Computed values

Crystal; Symmetry; Theory; Formation energy [eV/atom]
ordered Mg0.75Hg0.25S; P-43m, #215; PET-OMAD-S (machine-learned potential); -1.1